At the HSE level, Na2TeF6 (P-31m) (P-31m order with 33% unlike pairs) shows a photon energy at which the absorption coefficient reaches 10 μm⁻¹ of 3.623 eV, a reflectivity R(λ = 589 nm) of 9.706 %, a refractive index at 589 nm of 1.905, an extinction coefficient κ (λ = 589 nm) of 0.000, a refractive index at 193 nm of 2.361 and an extinction coefficient κ (λ = 193 nm) of 0.248. According to HSE, MgBe2S3 (#9) has a photon energy at which the absorption coefficient reaches 10 μm⁻¹ of 5.880 eV, a reflectivity R(λ = 589 nm) of 13.87 %, a refractive index at 589 nm of 2.187, an extinction coefficient κ (λ = 589 nm) of 0.000, a refractive index at 193 nm of 3.291 and an extinction coefficient κ (λ = 193 nm) of 0.364. At the r²SCAN level, NaIrF6 (#166) shows a photon energy at which the absorption coefficient reaches 10 μm⁻¹ of 2.941 eV, a reflectivity R(λ = 589 nm) of 10.36 %, a refractive index at 589 nm of 1.949, an extinction coefficient κ (λ = 589 nm) of 0.000, a refractive index at 193 nm of 2.194 and an extinction coefficient κ (λ = 193 nm) of 0.194. At the HSE level, Hg3BeS2Se2 (#35) shows a photon energy at which the absorption coefficient reaches 10 μm⁻¹ of 2.496 eV, a reflectivity R(λ = 589 nm) of 24.80 %, a refractive index at 589 nm of 2.958, an extinction coefficient κ (λ = 589 nm) of 0.263, a refractive index at 193 nm of 2.164 and an extinction coefficient κ (λ = 193 nm) of 1.415. When unstrained Mg2Ge (Fm-3m) is measured, the refractive index is 3.9 (at 550 nm, approximate value). At the LDA level, cubic Mg2Ge (ε = +2% along [001], all other strain components zero) shows a photon energy at which the absorption coefficient reaches 10 μm⁻¹ of 1.494 eV, a reflectivity R(λ = 589 nm) of 53.09 %, a refractive index at 589 nm of 5.966, an extinction coefficient κ (λ = 589 nm) of 1.532, a refractive index at 193 nm of 0.391 and an extinction coefficient κ (λ = 193 nm) of 2.052. According to DD-RSH-CAM, PICl6 (#113) (at 4 GPa) has a photon energy at which the absorption coefficient reaches 10 μm⁻¹ of 5.104 eV, a reflectivity R(λ = 589 nm) of 10.77 %, a refractive index at 589 nm of 1.977, an extinction coefficient κ (λ = 589 nm) of 0.000, a refractive index at 193 nm of 3.411 and an extinction coefficient κ (λ = 193 nm) of 0.528. According to GGA-PBEsol, CaTiP2O8 (#12) has a photon energy at which the absorption coefficient reaches 10 μm⁻¹ of 3.155 eV, a reflectivity R(λ = 589 nm) of 13.32 %, a refractive index at 589 nm of 2.150, an extinction coefficient κ (λ = 589 nm) of 0.000, a refractive index at 193 nm of 1.713 and an extinction coefficient κ (λ = 193 nm) of 0.411. At the HSE level, CsKCa2As2 (#99) shows a photon energy at which the absorption coefficient reaches 10 μm⁻¹ of 2.847 eV, a reflectivity R(λ = 589 nm) of 21.10 %, a refractive index at 589 nm of 2.699, an extinction coefficient κ (λ = 589 nm) of 0.003, a refractive index at 193 nm of 1.050 and an extinction coefficient κ (λ = 193 nm) of 1.329. At the mBJ level, Ti4Co3IrBi4 (#215) shows a photon energy at which the absorption coefficient reaches 10 μm⁻¹ of 1.589 eV, a reflectivity R(λ = 589 nm) of 59.87 %, a refractive index at 589 nm of 5.324, an extinction coefficient κ (λ = 589 nm) of 3.615, a refractive index at 193 nm of 1.582 and an extinction coefficient κ (λ = 193 nm) of 2.211. According to r²SCAN, BiAlF6 (#148) has a photon energy at which the absorption coefficient reaches 10 μm⁻¹ of 6.342 eV, a reflectivity R(λ = 589 nm) of 5.308 %, a refractive index at 589 nm of 1.599, an extinction coefficient κ (λ = 589 nm) of 0.000 and a refractive index at 193 nm of 2.466. According to TASK, SnPbSeTe (#129) has a photon energy at which the absorption coefficient reaches 10 μm⁻¹ of 1.165 eV, a reflectivity R(λ = 589 nm) of 52.98 %, a refractive index at 589 nm of 4.173, an extinction coefficient κ (λ = 589 nm) of 2.956, a refractive index at 193 nm of 0.790 and an extinction coefficient κ (λ = 193 nm) of 1.508. At the GGA-PBEsol level, LaYbH2O4 (#6) ((100) biaxial strain, ε_∥ = -2.4%, ε_⊥ = 0) shows a photon energy at which the absorption coefficient reaches 10 μm⁻¹ of 5.008 eV, a reflectivity R(λ = 589 nm) of 12.35 %, a refractive index at 589 nm of 2.084, an extinction coefficient κ (λ = 589 nm) of 0.000, a refractive index at 193 nm of 2.453 and an extinction coefficient κ (λ = 193 nm) of 0.867. In the lab, Sb2S3 (Pnma) shows a refractive index of 4.49 (stibnite, at 589.3 nm, lower of two directional values). At the rev-vdW-DF2 level, stibnite Sb2S3 (#62) shows a photon energy at which the absorption coefficient reaches 10 μm⁻¹ of 1.569 eV, a reflectivity R(λ = 589 nm) of 49.40 %, a refractive index at 589 nm of 5.285, an extinction coefficient κ (λ = 589 nm) of 1.509 and an extinction coefficient κ (λ = 193 nm) of 1.827. At the DD-RSH-CAM level, KSrBi (#129) shows a photon energy at which the absorption coefficient reaches 10 μm⁻¹ of 2.188 eV, a reflectivity R(λ = 589 nm) of 27.91 %, a refractive index at 589 nm of 3.190, an extinction coefficient κ (λ = 589 nm) of 0.382, a refractive index at 193 nm of 0.787 and an extinction coefficient κ (λ = 193 nm) of 0.905. According to HSE, BaSrCu2Se2F2 (#99) has a photon energy at which the absorption coefficient reaches 10 μm⁻¹ of 3.486 eV, a reflectivity R(λ = 589 nm) of 18.88 %, a refractive index at 589 nm of 2.537, an extinction coefficient κ (λ = 589 nm) of 0.000, a refractive index at 193 nm of 2.243 and an extinction coefficient κ (λ = 193 nm) of 1.466. At the M06-HF level, ordered Sc0.25Al0.75N (#215) shows a photon energy at which the absorption coefficient reaches 10 μm⁻¹ of 10.53 eV, a reflectivity R(λ = 589 nm) of 8.457 %, a refractive index at 589 nm of 1.820, an extinction coefficient κ (λ = 589 nm) of 0.000, a refractive index at 193 nm of 1.958 and an extinction coefficient κ (λ = 193 nm) of 0.000. At the HSE level, Mg2AlBiO6 (#146) shows a photon energy at which the absorption coefficient reaches 10 μm⁻¹ of 3.445 eV, a reflectivity R(λ = 589 nm) of 14.20 %, a refractive index at 589 nm of 2.209, an extinction coefficient κ (λ = 589 nm) of 0.000, a refractive index at 193 nm of 1.716 and an extinction coefficient κ (λ = 193 nm) of 0.289. At the GW (G0W0@r2SCAN) level, LiBa4Bi3O12 (#229) (at the lattice parameters of LiBa4Ta3O12) shows a photon energy at which the absorption coefficient reaches 10 μm⁻¹ of 3.951 eV, a reflectivity R(λ = 589 nm) of 13.62 %, a refractive index at 589 nm of 2.170, an extinction coefficient κ (λ = 589 nm) of 0.000, a refractive index at 193 nm of 2.163 and an extinction coefficient κ (λ = 193 nm) of 0.457. At the TASK level, SrSbAsO6 (#149) (+4.5% [1-100]/[0001] shear strain) shows a photon energy at which the absorption coefficient reaches 10 μm⁻¹ of 5.690 eV, a reflectivity R(λ = 589 nm) of 7.265 %, a refractive index at 589 nm of 1.738, an extinction coefficient κ (λ = 589 nm) of 0.000, a refractive index at 193 nm of 2.044 and an extinction coefficient κ (λ = 193 nm) of 0.457. According to GGA-PBEsol, Sr3MoO6 (#12) (at 20 GPa) has a photon energy at which the absorption coefficient reaches 10 μm⁻¹ of 3.008 eV, a reflectivity R(λ = 589 nm) of 17.55 %, a refractive index at 589 nm of 2.442, an extinction coefficient κ (λ = 589 nm) of 0.000, a refractive index at 193 nm of 2.052 and an extinction coefficient κ (λ = 193 nm) of 0.110. At the DD-PBE0 level, ordered ZnS0.2Te0.8 (#82) shows a photon energy at which the absorption coefficient reaches 10 μm⁻¹ of 3.014 eV, a reflectivity R(λ = 589 nm) of 26.75 %, a refractive index at 589 nm of 3.136, an extinction coefficient κ (λ = 589 nm) of 0.131, a refractive index at 193 nm of 1.995 and an extinction coefficient κ (λ = 193 nm) of 2.328. At the r²SCAN level, In3Al2AsSb4 (#44) (at the lattice parameters of In3Ga2AsSb4) shows a photon energy at which the absorption coefficient reaches 10 μm⁻¹ of 1.722 eV, a reflectivity R(λ = 589 nm) of 39.70 %, a refractive index at 589 nm of 4.122, an extinction coefficient κ (λ = 589 nm) of 1.053, a refractive index at 193 nm of 0.866 and an extinction coefficient κ (λ = 193 nm) of 2.252. According to HSE, LaLu2TaO7 (#63) ((001) biaxial strain, ε = +1.5%) has a photon energy at which the absorption coefficient reaches 10 μm⁻¹ of 5.820 eV, a reflectivity R(λ = 589 nm) of 11.79 %, a refractive index at 589 nm of 2.046, an extinction coefficient κ (λ = 589 nm) of 0.000, a refractive index at 193 nm of 2.776 and an extinction coefficient κ (λ = 193 nm) of 0.653. At the r²SCAN level, Au4TeSeS6 (#1) shows a photon energy at which the absorption coefficient reaches 10 μm⁻¹ of 1.702 eV, a reflectivity R(λ = 589 nm) of 36.67 %, a refractive index at 589 nm of 3.486, an extinction coefficient κ (λ = 589 nm) of 1.376, a refractive index at 193 nm of 1.970 and an extinction coefficient κ (λ = 193 nm) of 1.624. At the LAK level, In2Al5Sb6As (#160) shows a photon energy at which the absorption coefficient reaches 10 μm⁻¹ of 2.095 eV, a reflectivity R(λ = 589 nm) of 37.55 %, a refractive index at 589 nm of 4.105, an extinction coefficient κ (λ = 589 nm) of 0.482, a refractive index at 193 nm of 0.883 and an extinction coefficient κ (λ = 193 nm) of 2.231. According to MGGAC, BaAgPSe4 (I-4) (on the lattice of BaAgPS4) has a photon energy at which the absorption coefficient reaches 10 μm⁻¹ of 2.681 eV, a reflectivity R(λ = 589 nm) of 19.46 %, a refractive index at 589 nm of 2.575, an extinction coefficient κ (λ = 589 nm) of 0.094, a refractive index at 193 nm of 2.048 and an extinction coefficient κ (λ = 193 nm) of 1.285. At the DD-RSH-CAM level, rocksaline MgMoN2 shows a photon energy at which the absorption coefficient reaches 10 μm⁻¹ of 2.898 eV, a reflectivity R(λ = 589 nm) of 31.13 %, a refractive index at 589 nm of 3.524, an extinction coefficient κ (λ = 589 nm) of 0.000, a refractive index at 193 nm of 3.097 and an extinction coefficient κ (λ = 193 nm) of 1.859. According to evGW0@PBEsol, PdTeO3 (#11) ((001) biaxial strain, ε_∥ = +2%, ε_⊥ = 0) has a photon energy at which the absorption coefficient reaches 10 μm⁻¹ of 2.996 eV, a reflectivity R(λ = 589 nm) of 17.68 %, a refractive index at 589 nm of 2.451, an extinction coefficient κ (λ = 589 nm) of 0.002, a refractive index at 193 nm of 2.183 and an extinction coefficient κ (λ = 193 nm) of 1.191. At the HSE12 level, ordered HgSe0.75S0.25 (#8) shows a photon energy at which the absorption coefficient reaches 10 μm⁻¹ of 3.369 eV, a refractive index at 589 nm of 2.921, an extinction coefficient κ (λ = 589 nm) of 0.000, a refractive index at 193 nm of 1.690 and an extinction coefficient κ (λ = 193 nm) of 2.472. At the r²SCAN level, TaCoSi (#216) shows a photon energy at which the absorption coefficient reaches 10 μm⁻¹ of 2.080 eV, a reflectivity R(λ = 589 nm) of 49.56 %, a refractive index at 589 nm of 5.710 and an extinction coefficient κ (λ = 193 nm) of 2.635. According to GGA-PBEsol, TiGeO4 (I-4) has a photon energy at which the absorption coefficient reaches 10 μm⁻¹ of 4.543 eV, an extinction coefficient κ (λ = 589 nm) of 0.000, a refractive index at 193 nm of 1.767 and an extinction coefficient κ (λ = 193 nm) of 1.240. Experimentally, unstrained SeO2 (P42/mbc) has a refractive index of 1.76 (at 589 nm). According to r2SCAN+D3(BJ), SeO2 (Pmc21) (+1.5% biaxial strain in the (100) plane) has a photon energy at which the absorption coefficient reaches 10 μm⁻¹ of 4.466 eV, a reflectivity R(λ = 589 nm) of 13.27 %, a refractive index at 589 nm of 2.146, an extinction coefficient κ (λ = 589 nm) of 0.000, a refractive index at 193 nm of 2.209 and an extinction coefficient κ (λ = 193 nm) of 1.353.